Computed values

crystal; symmetry; system; method; remark; result; expt.
Al4Ga3MgCa2; P-4m2; neutral V_{Ca}, 30-atom supercell, referenced to the pure elements; PBEsol; -; formation energy 2.54 eV; -
SnAg2Au; I-4m2; Pd_{Au}, 1/8 substitution; r2SCAN; -; density of states within about 0.4 eV of the Fermi level 0.227 states/eV per atom; -
(001)-oriented PdRb2H2 surface; I4/mmm; 19.0 Å slab; r2SCAN; -; calculated band gap 1.40 eV; -
(100)-oriented CoBaSi surface; P4/nmm; 7.8 Å slab; r2SCAN; -; "density of states within about 0.2 eV of the Fermi level 0.625 states/eV per atom; spin polarisation near the Fermi level 5.94 %; largest spin moment on one atom 0.304 μB"; -
ordered In0.6Ga0.4P0.4Sb0.6; C2; Si_{Ga}, 1/6 substitution; r2SCAN; -; "lattice constant a 13.64 Å; lattice constant b 6.153 Å; lattice constant c 9.594 Å; mean distance from the doped site to its 4 nearest neighbours 2.535 Å; change in volume per atom 0.606 %"; -
CdCu2GeSTe3; Cm; -; HSE06; doubtful; calculated widest gap near the Fermi level 0.843 eV; -
Ba3Mn2S6; Fmmm; K substituting for Ba (8-fold site), 1 in 9; r2SCAN; -; "density of states within about 0.4 eV of the Fermi level 0.358 states/eV per atom; spin polarisation near the Fermi level 69.37 %; net spin moment of the cell 24.17 μB; largest spin moment on one atom 3.818 μB"; -
Pd4Pt2Y2B; I4/mmm; -; HISS; -; density of states within about 0.4 eV of the Fermi level 0.283 states/eV per atom; -
ZrIrSi; Pnma; (100) surface, 6.5 Å film; r2SCAN; -; surface energy 2.57 J/m2; -
PtBa4P; -; (001) slab, ca. 10 Å thick, in the ordered crystal's own setting; PBEsol; -; density of states within about 0.2 eV of the Fermi level 0.947 states/eV per atom; -
YSi2; P6/mmm; (10-11) surface, 10.4 Å film; HSE06; -; work function 4.00 eV; YSi2 (phase not stated): work function 3 eV
(11-20)-oriented Cu3Ni4Co surface; P3m1; 3.7 Å slab; SOGGA; -; work function 4.49 eV; -